Calculated properties

CsZn2(BO3)F2 (R32) was studied in DFT-r2SCAN, where its theoretical density equals 3.79 g/cm3, its formation energy ΔE$_{cp}$ relative to the most competing phases equals 14 meV/atom and its cohesive energy of the solid equals 4.61 eV per atom.
Within DFT-r2SCAN, Mg2Ir3Si (P63/mmc) is found to have a theoretical density of 11.78 g/cm3, a formation energy ΔE$_{cp}$ relative to the most competing phases of 48 meV/atom, a cohesive energy of the solid of 5.47 eV per atom and a DOS at E$_{F}$ of 0.61 per eV per atom.
Within DFT-r2SCAN, Be2 S4 Si1 (Pmn2$_{1}$) is found to have a theoretical density of 2.39 g/cm3 and a cohesive energy of the solid of 4.42 eV per atom.
Mo1 S2 Se2 (R$\bar{3}$) was studied in DFT-r2SCAN, where its theoretical density equals 4.01 g/cm3, its formation energy ΔE$_{cp}$ relative to the most competing phases equals 513 meV/atom, its cohesive energy of the solid equals 3.39 eV per atom and its DOS at E$_{F}$ equals 0.31 per eV per atom.